H-transfer step from adsorbed CH₂NH₂ to the Mo(321) surface, CH₂NH₂* → CH₂NH* + H* / harmonic transition-state theory on RPBE//rev-vdW-DF2 / log10 of the forward rate constant in s⁻¹ (200 °C) 1.2 / log10 of the forward rate constant in s⁻¹ (300 °C) 3.1 / log10 of the forward rate constant in s⁻¹ (400 °C) 4.5 / log10 of the backward rate constant in s⁻¹ (300 °C, per site at unit coverages) -2.7
MoO₂* dissociation to MoO* and O* on the Mo/N termination of β-Mo₂N(001) / harmonic transition-state theory on RPBE//rev-vdW-DF2 / log10 of the forward rate constant in s⁻¹ (200 °C) -6.5 / log10 of the forward rate constant in s⁻¹ (300 °C) -3.0 / log10 of the forward rate constant in s⁻¹ (400 °C) -0.6 / log10 of the backward rate constant in s⁻¹ (300 °C, per site at unit coverages) 11.0
elementary step CH₃NH₂* + * → CH₃NH* + H* on NbSi₂(101̄2) with Si termination / harmonic transition-state theory on optB88-vdW//rev-vdW-DF2 (remark: the same calculation in rev-vdW-DF2 missed its lab check on barriers; the surface itself rearranges) / log10 of the forward rate constant in s⁻¹ (200 °C) 4.6 / log10 of the forward rate constant in s⁻¹ (300 °C) 6.1 / log10 of the forward rate constant in s⁻¹ (400 °C) 7.2
elementary step AlH₃F* + * → AlH₃* + F* on RuAl(100) with Al termination / harmonic transition-state theory on RPBE//rev-vdW-DF2 / log10 of the forward rate constant in s⁻¹ (200 °C) 5.2 / log10 of the forward rate constant in s⁻¹ (300 °C) 6.7 / log10 of the forward rate constant in s⁻¹ (400 °C) 7.7 / log10 of the backward rate constant in s⁻¹ (300 °C, per site at unit coverages) 9.0
the reaction COOH* → CO* + OH* on Ru(0001) / harmonic transition-state theory on rev-vdW-DF2 (remark: this method missed its lab check on barriers) / log10 of the forward rate constant in s⁻¹ (200 °C) 9.2 / log10 of the forward rate constant in s⁻¹ (300 °C) 10.0 / log10 of the forward rate constant in s⁻¹ (400 °C) 10.6 / log10 of the backward rate constant in s⁻¹ (300 °C, per site at unit coverages) 1.5
elementary step HCOOH* → HCO* + OH* over Rh(111) in the presence of 3.0 preadsorbed CH₂CHCH₂ species per nm², 1.01 nm² cell / harmonic transition-state theory on rev-vdW-DF2 (remark: this method missed its lab check on clean surfaces' barriers) / log10 of the forward rate constant in s⁻¹ (200 °C) 9.9 / log10 of the forward rate constant in s⁻¹ (300 °C) 10.4 / log10 of the forward rate constant in s⁻¹ (400 °C) 10.7 / log10 of the backward rate constant in s⁻¹ (300 °C, per site at unit coverages) 8.3
decomposition SiHCl* → SiH* + Cl* over MnP-structured RhSi (011), Si termination, axes b < a < c / harmonic transition-state theory on rev-vdW-DF2 (remark: this method missed its lab check on barriers) / log10 of the forward rate constant in s⁻¹ (200 °C) 9.6 / log10 of the forward rate constant in s⁻¹ (300 °C) 10.1 / log10 of the forward rate constant in s⁻¹ (400 °C) 10.5 / log10 of the backward rate constant in s⁻¹ (300 °C, per site at unit coverages) 9.6
elementary step CNH₂* + * → CNH* + H* on Mo₃Si(110) with Si termination / harmonic transition-state theory on r2SCAN+rVV10//rev-vdW-DF2 (remark: the same calculation in rev-vdW-DF2 missed its lab check on barriers) / log10 of the forward rate constant in s⁻¹ (200 °C) 2.8 / log10 of the forward rate constant in s⁻¹ (300 °C) 4.7 / log10 of the forward rate constant in s⁻¹ (400 °C) 6.0 / log10 of the backward rate constant in s⁻¹ (300 °C, per site at unit coverages) 5.9
the reaction SiClI* → SiCl* + I* on Ni-terminated δ-Ni2Si(100) (axes b < a < c) / harmonic transition-state theory on RPBE//rev-vdW-DF2 (remark: an adsorbate has partly split; the saddle has no imaginary mode on a rigid slab) / log10 of the forward rate constant in s⁻¹ (200 °C) 9.2 / log10 of the forward rate constant in s⁻¹ (300 °C) 9.8 / log10 of the forward rate constant in s⁻¹ (400 °C) 10.2
reaction cyclo[CH(SiCl₃)CHCHCHCH]* → cyclo[CH(SiCl₂)CHCHCHCH]* + Cl* on Si-terminated CoSi₂(111) / harmonic transition-state theory on rev-vdW-DF2 (remark: this method missed its lab check on barriers) / log10 of the forward rate constant in s⁻¹ (200 °C) 0.2 / log10 of the forward rate constant in s⁻¹ (300 °C) 2.5 / log10 of the forward rate constant in s⁻¹ (400 °C) 4.0 / log10 of the backward rate constant in s⁻¹ (300 °C, per site at unit coverages) -2.2 / log10 of the reaction probability per collision from the gas (300 °C) -9.2
H-transfer step from adsorbed SiHCl to the W(110) surface, SiHCl* → SiCl* + H* / harmonic transition-state theory on RPBE//rev-vdW-DF2 / log10 of the forward rate constant in s⁻¹ (200 °C) 13.0 / log10 of the forward rate constant in s⁻¹ (300 °C) 13.0 / log10 of the forward rate constant in s⁻¹ (400 °C) 13.0 / log10 of the backward rate constant in s⁻¹ (300 °C, per site at unit coverages) 8.9
splitting of CCCCC* into CCC* and C2* on the tetragonal MoSi₂(112) surface with silicon as the outermost layer / harmonic transition-state theory on optB88-vdW//rev-vdW-DF2 (remark: the same calculation in rev-vdW-DF2 missed its lab check on barriers; the surface itself rearranges) / log10 of the forward rate constant in s⁻¹ (200 °C) -6.9 / log10 of the forward rate constant in s⁻¹ (300 °C) -3.3 / log10 of the forward rate constant in s⁻¹ (400 °C) -0.8 / log10 of the backward rate constant in s⁻¹ (300 °C, per site at unit coverages) 1.7
Si₃H₈* + F* → SiH₃SiH₂SiH₂* + HF* on the Si-terminated PtSi(011) surface (b < a < c) / harmonic transition-state theory on rev-vdW-DF2 (remark: this method missed its lab check on barriers; only an estimate, as no saddle converged) / log10 of the forward rate constant in s⁻¹ (200 °C, per site at unit coverages) -5.7 / log10 of the forward rate constant in s⁻¹ (300 °C, per site at unit coverages) -2.5 / log10 of the forward rate constant in s⁻¹ (400 °C, per site at unit coverages) -0.3 / log10 of the backward rate constant in s⁻¹ (300 °C, per site at unit coverages) 4.3
IrCl(CO)₃ + O → IrCl(CO)₂ + CO₂ reaction with all species adsorbed on Ir(111) / harmonic transition-state theory on r2SCAN+rVV10//rev-vdW-DF2 (remark: the same calculation in rev-vdW-DF2 missed its lab check on barriers; the saddle is only one stage's, and another may be higher; DFT didn't follow the whole path) / log10 of the forward rate constant in s⁻¹ (200 °C, per site at unit coverages) -1.0 / log10 of the forward rate constant in s⁻¹ (300 °C, per site at unit coverages) 1.4 / log10 of the forward rate constant in s⁻¹ (400 °C, per site at unit coverages) 3.1 / log10 of the backward rate constant in s⁻¹ (300 °C, per site at unit coverages) 2.9
the reaction CNH* → NH* + C* on Al/Rh-terminated RhAl(110) / harmonic transition-state theory on rev-vdW-DF2 (remark: this method missed its lab check on barriers) / log10 of the forward rate constant in s⁻¹ (200 °C) -8.9 / log10 of the forward rate constant in s⁻¹ (300 °C) -5.5 / log10 of the forward rate constant in s⁻¹ (400 °C) -3.1 / log10 of the backward rate constant in s⁻¹ (300 °C, per site at unit coverages) 2.8
reaction Al(C2H5)(acac)* → Al(acac)* + C2H5* on Al/Sc-terminated Al3Sc(111), acac: acetylacetonate / harmonic transition-state theory on RPBE//rev-vdW-DF2 / log10 of the forward rate constant in s⁻¹ (200 °C) 7.5 / log10 of the forward rate constant in s⁻¹ (300 °C) 8.5 / log10 of the forward rate constant in s⁻¹ (400 °C) 9.2 / log10 of the backward rate constant in s⁻¹ (300 °C, per site at unit coverages) 6.6
dissociation of adsorbed CH₃CH into adsorbed CH₃C and an adsorbed H atom on Al-terminated γ-TiAl(110) / harmonic transition-state theory on RPBE//rev-vdW-DF2 / log10 of the forward rate constant in s⁻¹ (200 °C) 9.8 / log10 of the forward rate constant in s⁻¹ (300 °C) 10.5 / log10 of the forward rate constant in s⁻¹ (400 °C) 10.9 / log10 of the backward rate constant in s⁻¹ (300 °C, per site at unit coverages) 6.1
surface dissociation step TiHF* + * → TiF* + H* on N/Ti-terminated TiN(100) / harmonic transition-state theory on optB88-vdW//rev-vdW-DF2 (remark: the same calculation in rev-vdW-DF2 missed its lab check on barriers) / log10 of the forward rate constant in s⁻¹ (200 °C) -4.7 / log10 of the forward rate constant in s⁻¹ (300 °C) -1.6 / log10 of the forward rate constant in s⁻¹ (400 °C) 0.6 / log10 of the backward rate constant in s⁻¹ (300 °C, per site at unit coverages) 8.9
elementary step Ta(CH₃)₃Cl₂* + * → Ta(CH₃)₃Cl* + Cl* on Al₃Ta(110) with Al termination / harmonic transition-state theory on optB88-vdW//rev-vdW-DF2 (remark: the same calculation in rev-vdW-DF2 missed its lab check on barriers; an adsorbed state has a lower form, perhaps behind a barrier) / log10 of the forward rate constant in s⁻¹ (200 °C) 9.5 / log10 of the forward rate constant in s⁻¹ (300 °C) 9.9 / log10 of the forward rate constant in s⁻¹ (400 °C) 10.2
the reaction CH2NC(CH2)N* → CH2CN* + CH2N* on Si-terminated NiSi2(111) / harmonic transition-state theory on RPBE//rev-vdW-DF2 / log10 of the forward rate constant in s⁻¹ (200 °C) 9.4 / log10 of the forward rate constant in s⁻¹ (300 °C) 10.3 / log10 of the forward rate constant in s⁻¹ (400 °C) 10.9 / log10 of the backward rate constant in s⁻¹ (300 °C, per site at unit coverages) 7.5
the reaction HCN* → CN* + H* on Ni/Si-terminated NiSi(111) / harmonic transition-state theory on r2SCAN+rVV10//rev-vdW-DF2 (remark: the same calculation in rev-vdW-DF2 missed its lab check on barriers) / log10 of the forward rate constant in s⁻¹ (200 °C) -0.2 / log10 of the forward rate constant in s⁻¹ (300 °C) 2.2 / log10 of the forward rate constant in s⁻¹ (400 °C) 3.9 / log10 of the backward rate constant in s⁻¹ (300 °C, per site at unit coverages) 4.5 / log10 of the reaction probability per collision from the gas (300 °C) 0.0
the reaction CH3N(C)CH2CH* → CH3N(C)CH2C* + H* on Al/Co-terminated CoAl(110) / harmonic transition-state theory on RPBE//rev-vdW-DF2 (remark: the program warned about an electronic state) / log10 of the forward rate constant in s⁻¹ (200 °C) 12.5 / log10 of the forward rate constant in s⁻¹ (300 °C) 12.6 / log10 of the forward rate constant in s⁻¹ (400 °C) 12.7 / log10 of the backward rate constant in s⁻¹ (300 °C, per site at unit coverages) 6.3
WOF₃* → WOF₂* + F* on the Si-terminated tetragonal WSi₂(112) surface / harmonic transition-state theory on optB88-vdW//rev-vdW-DF2 (remark: the same calculation in rev-vdW-DF2 missed its lab check on barriers; no saddle, as the path falls straight to the products) / log10 of the forward rate constant in s⁻¹ (200 °C) 13.0 / log10 of the forward rate constant in s⁻¹ (300 °C) 13.1 / log10 of the forward rate constant in s⁻¹ (400 °C) 13.1 / log10 of the backward rate constant in s⁻¹ (300 °C, per site at unit coverages) 9.3
scission of surface-bound Al(CH₂CHCH₂)Cl into surface-bound AlCl and CH₂CHCH₂ on the Al/Ni termination of NiAl(110) / harmonic transition-state theory on RPBE//rev-vdW-DF2 (remark: the saddle has no imaginary mode on a rigid slab) / log10 of the forward rate constant in s⁻¹ (200 °C) 5.6 / log10 of the forward rate constant in s⁻¹ (300 °C) 6.7 / log10 of the forward rate constant in s⁻¹ (400 °C) 7.4 / log10 of the backward rate constant in s⁻¹ (300 °C, per site at unit coverages) 9.5